[LDA] AlBN2 (P-6m2): calculated band gap = 2.27 eV
[PW91] CdAs (No. 61), under biaxial strain of +1.6% in the (001) plane (remark: doubtful: the gap is so narrow that the bands may be crossed or inverted): calculated band gap = 0.10 eV